First-principles data

At the PBEsol+DMFT level, Hf3Mn8Al (space group P3m1) shows a maximum long-time d-shell magnetic moment in the paramagnetic phase of 0.750 Bohr magnetons and a largest equal-time local magnetic moment of any d shell of 2.155 Bohr magnetons.
At the PET-OMat-S (machine-learned potential) level, NiCu2Sn4 (space group C2/m) shows an atomic volume of 19.4 Å³/atom.
According to r²SCAN+rVV10, SrAgO2 (space group C2/m) has an atomic volume of 15.2 Å³/atom.
At the DFT-r2SCAN level, Ga substituting for Zn in Y3ZnN (space group Pnma) (1 in 8) shows a substitution energy E_sub of -0.68 eV.
According to DFT-r2SCAN, AgIn₄AlTe₈ (silver indium aluminum telluride) (space group P4̄2m) has a calculated widest DOS gap near the Fermi level E_F of 0.757 eV and a calculated HOMO-LUMO gap of 0.757 eV.
At the DFT-r2SCAN level, a (001)-oriented surface of NbSn intermetallic (space group Cmcm) (11.1 Å thin film) shows a ⟨d_NN⟩ of 2.757 Å, a z_max − z_min of the slab's atomic positions of 8.962 Å and a shortest nearest-neighbor distance of 2.712 Å.
According to rev-vdW-DF2, Ir₅Ge₇ (iridium germanide) (space group I4mm) has an average DOS within approximately ±0.4 eV of the Fermi level of 0.390 states/eV per atom.
At the DFT-HSE06 level, Ti on the La site in AlLaB₂O₆ (space group R3̄) (substitution level 1/4) shows a calculated HOMO-LUMO gap of 3.286 eV, a net μ_spin per cell of 1 Bohr magnetons and a highest spin moment of any atom of 0.922 Bohr magnetons.
At the HISS level, As on the N site in La₅NO₂S₄ (space group P1̄) (substitution level 1/4) shows a calculated widest DOS gap near the Fermi level E_F of 2.098 eV and a calculated HOMO-LUMO gap of 2.098 eV.
At the DFT-HSE06 level, Cd on the In site (next to 3 As and 1 P) in Ga₃In₂PAs₄ (space group Cm) (substitution level 1/6) (remark: doubtful: it includes the strain energy of another functional's geometry) shows a substitution energy E_sub of 1.14 eV.
At the DFT-PBEsol level, Ba₂IrZn₆ intermetallic (space group P3̄m1) shows an atomic volume of 21.2 Å³/atom.
According to HSE06+BSE, a nanosheet of Hf₃SnS₈ (hafnium tin sulfide) (space group P2/m) (layer count 1) has a lowest direct exciton binding energy of 0.796 eV and an excitation energy of the lowest-lying bright excitonic state of 1.755 eV.
According to DFT-PBEsol, a (010)-oriented surface of BaAgBiS₃ (barium silver bismuth sulfide) (space group P2₁/m) (8.2 Å thin film) has a calculated minimum vertical band gap of 1.498 eV.
According to OFR2, a (101)-oriented surface of CoCuSn₄ intermetallic (space group P4/mmm) (14.4 Å thin film) has an average DOS within approximately ±0.2 eV of the Fermi level of 0.485 states/eV per atom.
According to r²SCAN+D3(BJ), N on the O site in CsRbSn₂O₃ (cesium rubidium tin oxide) (space group R3̄m) (substitution level 1/12) has a net μ_spin per cell of 0.926 Bohr magnetons and a highest spin moment of any atom of 0.399 Bohr magnetons.
At the DFT-PBEsol level, a neutral Sb-on-Te antisite in USbTe (space group P4/nmm) (24-atom cell) shows an avg. 1NN radial relaxation around the defect (+ outward, − inward) of -0.017 Å and a largest host-atom relaxation distance of 0.032 Å.